{"compound": "InGaZnO4 quenched into the amorphous state at 270 K ps⁻¹", "system": "11 O atoms (those within 4 Å of the defect) at an O vacancy (charge +2; the missing O was bonded to 1 In, 1 Ga and 1 Zn; nearest metals Zn at 1.7 Å, In at 2.1 Å, Ga at 2.9 Å, Zn at 3.2 Å and Zn at 3.5 Å)", "method": "r2SCAN meta-GGA", "remark": "not checked against measurements; a learned potential made the glass; includes a lasting rearrangement of the glass; without the cell's charged background, about 0.2 eV higher per unit of positive charge", "average O 1s XPS binding-energy shift (initial-state approximation, referenced to the same atoms without the defect) [eV]": 0.49}